Simulation summary

* beta-gallium oxide, lithium–titanium complex (LiGa–TiGa), charge +1, spin 1, on the Ga site with 4 O at a mean 1.84 Å and the Ga site with 6 O at a mean 2.00 Å, about C1 symmetry, nucleus: Ga with 4 O at 1.82 to 1.89 Å, 4.73 Å from the atom with the most spin: PBEsol on HSE06 geometries (remark: the isotropic part lacks core polarization) isotropic ⁶⁹Ga hyperfine coupling a -35.4 MHz, axial ⁶⁹Ga hyperfine coupling b (A∥ = a + 2b) 0.76 MHz
* wurtzite GaN (space group P63mc), As on N's site next to Ca on Ga's site, charge +2, spin 1/2, about C1 symmetry, nucleus: Ga with 3 N at 1.88 to 1.89 Å, 2.79 Å from the atom with the most spin: PBEsol on HSE06 geometries (remark: the isotropic part lacks core polarization) isotropic ⁶⁹Ga hyperfine coupling a 8.90 MHz, axial ⁶⁹Ga hyperfine coupling b (A∥ = a + 2b) 6.45 MHz